Simulation summary

HISS run on O vacancy near the interface of SiO2 on Si0.5Ge0.5(001) at the in-plane lattice constant of Si, 2.0 Å into the amorphous SiO2 from interface 1, total charge 0, reaction: Si-Si + HF → Si-F + H-Si (remark: one path at one site in one model; an end point may not be fully relaxed; more than one step, with one saddle converged; the path dips below its end; the products have a lower arrangement; not checked against measurements) finished: reverse barrier = 1.95 eV
rev-vdW-DF2 run on otherwise H-covered Si(001)-2×1, band of the antisymmetric deformation of SiH3 bonded to Si (2 modes per cell) at the reacting site after the step SiH3Cl(g) → SiH3* + Cl* (at the two atoms of one dimer (bare Si and bare Si)), 2.4 nm² cell (remark: the product may have lower forms) finished: harmonic wavenumber (intensity-weighted mean) = 904 cm-1
DFT-r2SCAN run on amorphous Ga-Zn oxide (Ga:Zn = 1:1), O atom (bonded to 2 Ga and 1 Zn; 3.38 Å from the defect) at an O vacancy holding one H (charge -1; as H on metal; the missing O was bonded to 1 Ga and 2 Zn; nearest metals Zn at 1.5 Å, Zn at 2.1 Å, Ga at 2.7 Å, Ga at 2.9 Å and Ga at 3.4 Å) (remark: such values missed their lab check; a learned potential made the glass; metals trap two of the electrons) finished: quadrupole coupling C_Q of ¹⁷O = 5.01 MHz, field-gradient asymmetry η = 0.70
rev-vdW-DF2 run on AlCl3 adsorbed on Al-terminated Al3Ta(110) precovered with 8.6 CH3O per nm², 1.4 nm² cell (remark: this method missed its lab check on clean surfaces; the surface itself rearranges; the layer rearranges into a lower form than its reference; it may split as it lands; it binds differently on the clean surface) finished: change in adsorption energy from the clean surface (positive if weaker) = 1.79 eV
r2SCAN+rVV10 run on pristine Co(0001), band of the bend of CH bonded to two C (the 2nd highest in wavenumber of 3 such; one mode per cell) at the reacting site after the step aniline → NHPh* + H* (aniline dissociates at a bond to H), cell area 0.8 nm² (remark: not checked against measurements; the product may have lower forms) finished: infrared intensity (per cell, field normal to the surface) = 0.4 km/mol
DFT-r2SCAN run on amorphous indium-gallium oxide (2:1 In:Ga), O atom (bonded to 3 In and 1 Ga; 3.12 Å from the defect) at an O vacancy holding one H (charge -1; as H on metal; the missing O was bonded to 2 In and 1 Ga; nearest metals Ga at 1.9 Å, In at 2.1 Å, In at 2.3 Å, In at 3.2 Å and Ga at 3.3 Å) (remark: such values missed their lab check; a learned potential made the glass; metals trap two of the electrons, and in HSE06 such forms are almost never as stable as charge +1; the sign means little, as η is near 1) finished: quadrupole coupling C_Q of ¹⁷O = 1.77 MHz, field-gradient asymmetry η = 0.92
PBEsol ΔSCF on HSE06 geometries run on amorphous La2O3 on an amorphous HfO2 substrate, O atom (bonded to 3 La at 2.26 to 2.37 Å; 3.8 Å from the defect's centre; 6.2 Å into the amorphous La2O3 from the interface) at an O vacancy (charge +1; spin moment 1 μB; 3.5 Å into the amorphous La2O3 from the interface) in a stack (remark: atoms' shifts narrowly missed their lab check; one small model of the interface) finished: initial-state part of the O 1s shift (relative to the same atom without the defect) = 0.05 eV, final-state (screening) part of the O 1s shift (relative to the same atom without the defect) = -0.04 eV
DD-PBE0 on HSE06 geometries run on zinc-blende GaAs in F-43m, O on As's site next to Sn on Ga's site, charge +1, spin 1/2, about C3v symmetry, nucleus: As with 3 Ga at 2.46 to 2.47 Å and 1 Sn at 2.61 Å, 2.61 Å from the atom with the most spin, mean of 3 alike (remark: this charge is never the stable one) finished: quadrupole coupling eQVzz/h of ⁷⁵As = 63.7 MHz, net spin on the atom (in its Voronoi cell) = 0.082 electrons
DFT-HSE06 run on monoclinic hafnia in P21/c, lithium–lanthanum defect pair (Li_i–La_Hf), charge +2, spin 1, about C1 symmetry, nucleus: Hf with 7 O at 2.01 to 2.38 Å and 1 Li at 2.78 Å, 3.96 Å from the atom with the most spin finished: net spin on the atom (in its Voronoi cell) = -0.014 electrons, net s spin on the atom (in its PAW sphere) = -0.001 electrons, net d spin on the atom (in its PAW sphere) = -0.014 electrons
r2SCAN on r2SCAN+rVV10 geometries run on adsorbate-free cubic-phase TaN(100) with structural distortion, surface N atom (bonded to 5 Ta, and to Si of the adsorbate; 0.6 Å below the adsorbate-free surface's top heavy atom) beside intact adsorbed Si2H6, surface coverage 0.65 nm⁻² (remark: the thin slab distorts; the surface is metastable, as it has a lower form; at best metastable, as a reacted form is lower) finished: Bader charge of N (ground state) = -2.01 e, Bader charge of N (with the core hole, counting its charge) = -1.61 e
G0W0@ωB97X-D3(BJ)//ωB97X-D3(BJ) run on gaseous Se(SiMe3)F, name: fluoro(trimethylsilyl)selenium finished: binding energy of occupied level 7 (counted from the highest, with levels of like energy grouped) = 14.8 eV, binding energy of occupied level 8 (counted from the highest, with levels of like energy grouped) = 14.8 eV, binding energy of occupied level 9 (counted from the highest, with levels of like energy grouped) = 15.1 eV, binding energy of occupied level 10 (counted from the highest, with levels of like energy grouped) = 15.2 eV, binding energy of occupied level 11 (counted from the highest, with levels of like energy grouped) = 16.4 eV
LDA on r2SCAN+rVV10 geometries run on slab model of the orthorhombic Pca21 ZrO2 (010) surface (free-standing, 6 cation layers), polar along c, bare 2×1 cell, Ge-doped (1 Ge for Zr per 54 Å² cell), dopants at the outermost cation layer (remark: the same calculation in r2SCAN+rVV10 missed its lab check) finished: segregation energy from the film's middle (negative if favorable) = -0.521 eV per Ge
RPBE//r2SCAN+rVV10 run on HBr/a-InGaZnO4 (coverage 7.7 nm⁻², clean starting surface), removal of one surface atom as H2O(g), 1.16 nm² surface cell (remark: not checked against measurements; a rebuilt layer, which a real surface needn't reach; an upper bound; one patch of a glass that a learned potential made) finished: removal energy (at the easiest site found, with any ligands taken from the surface) = 0.27 eV
DFT-r2SCAN run on 3C-silicon carbide, vacancy-mediated arsenic diffusion on the silicon sublattice, path: the lowest for long-range travel, charge 0 (remark: a rival form or path lies close; not checked against measurements) finished: migration barrier at a hydrostatic volume change of -1.5% = 4.569 eV, migration barrier at a hydrostatic volume change of +1.5% = 4.157 eV, migration barrier at -2% biaxial strain in the (001) plane in the most favourable orientation = 4.669 eV, migration barrier at +2% biaxial strain in the (001) plane in the most favourable orientation = 3.884 eV, migration barrier at -1% strain under uniaxial stress along [110] in the most favourable orientation = 4.507 eV, migration barrier at +1% strain under uniaxial stress along [110] in the most favourable orientation = 4.298 eV
r2SCAN+rVV10 run on a shorted capacitor of tetragonal (P4mm) PbZr0.5Ti0.5O3 (001) between V(001) electrodes, 17 cation planes thick, ending in PbO, ordered alloy, bcc V strained to fit the film, single domain (remark: not checked against measurements) finished: lower principal strain of the electrode to fit the film (positive if tensile) = -5.3 %, higher principal strain of the electrode to fit the film (positive if tensile) = -5.3 %
transition-state theory with Eckart tunneling on ωB97M-V//ωB97X-D3(BJ) run on the gas-phase protolysis Ta(OH)2Cl3 + H2O → Ta(OH)3Cl2 + HCl (remark: this method missed its lab check on rates) finished: log10 of the reaction probability per collision (100 °C, high-pressure limit) = -4.9, log10 of the reaction probability per collision (200 °C, high-pressure limit) = -4.8, log10 of the reaction probability per collision (300 °C, high-pressure limit) = -4.7, log10 of the reaction probability per collision (400 °C, high-pressure limit) = -4.6
DFT-r2SCAN run on amorphous In-Ga-Zn oxide (In:Ga:Zn = 1:1:2), O atom (bonded to 2 In and 2 Zn; 2.94 Å from the defect) at an O vacancy (charge +2; the missing O was bonded to 4 In; nearest metals In at 2.3 Å, In at 2.4 Å, In at 2.4 Å, Zn at 2.8 Å and In at 3.3 Å) (remark: such values missed their lab check; a learned potential made the glass; includes a lasting rearrangement of the glass) finished: quadrupole coupling C_Q of ¹⁷O = -3.00 MHz, field-gradient asymmetry η = 0.28
PBEsol on HSE06 geometries run on wurtzite aluminum nitride, nitrogen–zirconium defect pair (N_i–Zr_Al), charge -1, spin 1/2, about C1 symmetry, nucleus: Al with 4 N at 1.78 to 1.92 Å, 1.78 Å from the atom with the most spin (remark: this charge is never the stable one) finished: quadrupole coupling eQVzz/h of ²⁷Al = 9.37 MHz, net spin on the atom (in its Voronoi cell) = 0.012 electrons
LAK on r2SCAN geometries run on amorphous In-Zn oxide (In:Zn = 1:2), Zn atom (bonded to 4 O; 3.16 Å from the defect) at an O vacancy holding one H (charge +1; as H on metal; the missing O was bonded to 4 Zn; nearest metals Zn at 1.9 Å, Zn at 1.9 Å, Zn at 2.4 Å, Zn at 3.1 Å and Zn at 3.2 Å) (remark: such values missed their lab check; a learned potential made the glass) finished: quadrupole coupling C_Q of ⁶⁷Zn = -22.3 MHz
r2SCAN on r2SCAN+rVV10 geometries run on bare Cu2O(111), C atom (in C2H5Zn; bonded to 3 H and C, and to Cu of the surface) of reacted ZnEt2 (split into C2H5Zn (on Cu and O) and C2H5O (with O from the slab, with no bond to the surface)), coverage 0.81 per nm² (remark: another termination may be more stable; the surface is metastable, as it has a lower form; includes a rearrangement of the slab; other products may be lower) finished: Bader charge of C (ground state) = -0.09 e, Bader charge of C (with the core hole, counting its charge) = -1.09 e, adsorbate's gain of Bader electrons with the core hole (which overstates the charge transfer) = 0.27
HISS run on bixbyite indium(III) oxide in Ia-3, substitutional osmium on the indium site (Os_In), In site, CN = 6 (O), d_avg = 2.19 Å, M = 2 μB (q = +3), 3 μB (q = +2), metastable at q = +2 (remark: such barriers missed their lab check, and real ones can be far lower) finished: Marcus capture barrier (electron capture at charge +3) = 0.28 eV
optB88-vdW//rev-vdW-DF2 run on *CH3CH(CH3)O → *CH3CHCH3 + *O on the Si/Ti-terminated Ti5Si3(0001) facet (remark: not checked against measurements; the program warned about an electronic state; an adsorbed atom has sunk below the surface) finished: reaction energy (each species adsorbed separately) = -2.32 eV
DFT-r2SCAN run on rhodium metal in Fm-3m, interstitial O paired with Ti substituting for Rh, 108-site cell, d_pair = 4.18 Å, 1 host neighbor in common, CN(O–Rh) = 4 (remark: not checked against measurements; the interaction reaches far, so further shells and periodic images may matter) finished: binding energy (positive if they attract) = 0.090 eV
PBE0-D3(BJ) on r2SCAN+rVV10 geometries run on amorphous GeSe2, reaction Se-Se + CH3OH → Se-OCH3 + H-Se of one molecule with one Se-Se bond, at one 2.35 Å bond picked as typical, with the attacked Se bonded to 1 Se and 1 Ge, and the leaving Se to 1 Se and 1 Ge at an angle of 97° to the bond (remark: barely checked against measurements; a learned potential made the glass; probably about 0.2 eV too low, to judge by coupled cluster on molecules) finished: activation barrier (from the molecule's lowest state beside the bond) = 2.56 eV
DFT-r2SCAN run on amorphous phase of In-Ga-Zn-O with 1:4:1 cation stoichiometry, Ga atom (bonded to 4 O; 3.41 Å from the defect) at interstitial H (charge +1; as a hydroxyl; nearest metals Ga at 2.4 Å, Ga at 2.4 Å, Ga at 2.8 Å, Zn at 3.0 Å and Ga at 3.1 Å) (remark: not checked against measurements; a learned potential made the glass; without the cell's charged background, about 0.2 eV higher per unit of positive charge; with the core hole its sign may differ) finished: initial-state Ga 1s binding-energy shift (relative to its element's mean in the defect-free film) = 0.11 eV, initial-state Ga 1s binding-energy shift (relative to the same atom without the defect) = 0.05 eV
HSE06 on r2SCAN geometries run on amorphous indium-gallium oxide (1:1 In:Ga), O atom (bonded to 2 In and 1 Ga; 3.70 Å from the defect) at interstitial H (charge -1; as a hydroxyl; nearest metals Ga at 2.6 Å, In at 2.6 Å, In at 2.6 Å, Ga at 3.1 Å and In at 3.2 Å) (remark: such values missed their lab check; a learned potential made the glass; it may ionize in a larger cell; metals trap two of the electrons, and in HSE06 such forms are almost never as stable as charge +1; includes a lasting rearrangement of the glass) finished: quadrupole coupling C_Q of ¹⁷O = 4.64 MHz
HSE06 on r2SCAN geometries run on amorphous indium-zinc oxide (2:1 In:Zn), O atom (bonded to 3 In at 2.09 to 2.12 Å), sample 6, generated by quenching, no defect introduced (remark: such values missed their lab check; a learned potential made the glass) finished: quadrupole coupling C_Q of ¹⁷O = 5.23 MHz
PBEsol ΔSCF on r2SCAN+rVV10 geometries run on hydroxylated anatase TiO2(001) surface (4.7 terminal OH/nm²), C atom (bonded to 3 H and C) of intact adsorbed BuNH2, surface coverage 0.78 nm⁻² (remark: the real surface's full reconstruction is left out; at best metastable, as a reacted form is lower) finished: core-level C 1s binding energy (from the vacuum level of the adsorbate-free surface, calibrated to one measured line) = 290.20 eV
PBEsol with a finer k-mesh on r2SCAN+rVV10 geometries run on wurtzite Al0.67Sc0.33N(0001) capacitor with short-circuited Pt(111) electrodes, 8 cation planes thick, ordered alloy with zigzag chains of the rarer cation, fcc Pt strained to fit the film, abrupt single-domain model, polarized from bottom to top, with one added N atom in the layer of cation plane 3 from the bottom, one per 55 Å², neutral cell (remark: not checked against measurements) finished: formation energy of the added N (relative to N2 at 0 K, uncorrected) = 2.76 eV
LAK on r2SCAN geometries run on amorphous phase of In-Ga-Zn-O with 5:1:6 cation stoichiometry, O atom (bonded to 3 In and 1 Zn; 3.71 Å from the defect) at interstitial H (charge -1; as a hydroxyl; nearest metals Zn at 2.4 Å, In at 2.4 Å, Zn at 2.4 Å, In at 2.5 Å and Zn at 2.9 Å) (remark: such values missed their lab check; a learned potential made the glass; the structure isn't a minimum in HSE06; it may ionize in a larger cell; metals trap two of the electrons, and in HSE06 such forms are almost never as stable as charge +1; the sign means little, as η is near 1) finished: quadrupole coupling C_Q of ¹⁷O = 1.93 MHz
a collision-limit estimate on CCSD(T)//PBE0-D3(BJ) run on gas-phase reaction Pd(PF3)3 → Pd(PF3)2 + PF3 (remark: not checked against measurements) finished: log10 of an upper bound on the high-pressure rate constant in s⁻¹ (200 °C) = 8.2, log10 of an upper bound on the high-pressure rate constant in s⁻¹ (300 °C) = 10.1, log10 of an upper bound on the high-pressure rate constant in s⁻¹ (400 °C) = 11.4
RPBE run on 5-atom Au cluster on TiN(111) terminated by a complete F layer at the positions of the next N layer, lowest-energy structure found, unreacted with the surface (remark: the same calculation in r2SCAN+rVV10 missed its lab check; the intact adatom is only metastable; a larger cell may hold a lower, longer shape; rests on an intact structure that is metastable against reacting with the surface; the program warned about an electronic state; a cluster changed between flat and heaped in this method; the heaped form may be barely stable, or a saddle; an idealized termination) finished: energy to detach one atom as an isolated adatom = 1.83 eV